Calculated properties

interstitial H near the interface of HfSiO4 on Si(001), 0.1 Å into the amorphous HfSiO4 from interface 2, the lower (001) face of Si against HfSiO4, bonded to 2 Si at charge +1, bonded to 1 Si at charge -1 by HISS (remark: one site in one model; the same calculation in HSE06 missed its lab check) => defect level (+1/-1) above EV of silicon 0.99 eV
O vacancy near the interface of Hf₀.₅Zr₀.₅O₂/SiO₂ on Si(001), 1.0 Å into amorphous SiO₂ from interface 4, the lower (001) face of Si against SiO₂, site bonded to 2 Si by HISS (remark: one site in one model; a metastable level in HSE06; not converged with the cell's size; the same calculation in HSE06 missed its lab check) => defect level (+2/+1) above EV of silicon 0.79 eV
nitrogen vacancy near the interface of silicon (111) with Si₃N₄, a-Si₃N₄ side, 5.4 Å from interface 1, site with 3 Si nearest neighbors by HISS (remark: one site in one model; a metastable level in HSE06; the defect moves or rebonds away from this site; the same calculation in HSE06 missed its lab check) => defect level (0/-1) above EV of silicon 0.14 eV
H_i in the interfacial region of SiO₂ on Si(001), interface 1, 1.2 Å deep in Si, 2 bonded Si neighbours when charged +1, 1 when charged -1 by HISS (remark: one site in one model; the same calculation in HSE06 missed its lab check) => defect level (+1/-1) above EV of silicon 0.96 eV
oxygen vacancy near the interface of silicon (001) with Al₂O₃, lower Si(001)/a-Al₂O₃ interface (interface 2), 6.7 Å into the a-Al₂O₃, site bonded to 3 Al by TASK (remark: one site in one model; a lower structure may be missing; the same calculation in HSE06 missed its lab check) => defect level (+2/+1) above EV of silicon 0.69 eV